[PET-OMat-S (machine-learned potential)] Fe4CoMn3 (P4/mmm, No. 123): lowest zone-centre optic mode frequency (negative when imaginary) = 87.16 1/cm
[MACE-MPA-0+D3(BJ) (machine-learned potential)] C3H5ClN2S (P2_1/c, No. 14) (remark: doubtful: it relaxed to a cell whose proportions differ from the given one's by over 8%): lowest zone-centre optic mode frequency (negative when imaginary) = 39.22 1/cm
[PET-MAD-S 1.6 (machine-learned potential)] Y2SnN (P6_3/mmc, No. 194): lowest zone-centre optic mode frequency (negative when imaginary) = 53.13 1/cm
[MACE-MPA-0 (machine-learned potential)] wurtzite ZnTe (P63mc): lowest zone-centre optic mode frequency (negative when imaginary) = 42.14 1/cm
[PET-OMAD-S (machine-learned potential)] Li2GeSe3 (Cc): lowest zone-centre optic mode frequency (negative when imaginary) = 41.12 1/cm
[GGA-PBEsol] RuNi3Cu4 (P-4m2): lowest zone-centre optic mode frequency (negative when imaginary) = 129.4 1/cm
[GGA-PBEsol] HfTiNbSn (P4mm, No. 99): lowest zone-centre optic mode frequency (negative when imaginary) = 126.9 1/cm
[GGA-PBEsol] LaHg2Al (Fm-3m, No. 225): lowest zone-centre optic mode frequency (negative when imaginary) = 76.54 1/cm
[PET-OMat-S (machine-learned potential)] FePdPtAu5 (Pmm2, No. 25) (remark: not the ground state): lowest zone-centre optic mode frequency (negative when imaginary) = 54.20 1/cm
[PET-OMAD-S (machine-learned potential)] Pb2Sn2MgCdS6 (C2, No. 5): lowest zone-centre optic mode frequency (negative when imaginary) = -56.60 1/cm
[rVV10] C6H8Cl2N2Ni (P2/c), at 1.5 GPa: lowest zone-centre optic mode frequency (negative when imaginary) = 28.33 1/cm
[PET-OMat-S (machine-learned potential)] Pt4NiCuGa2 (P4/mmm, No. 123): lowest zone-centre optic mode frequency (negative when imaginary) = -32.78 1/cm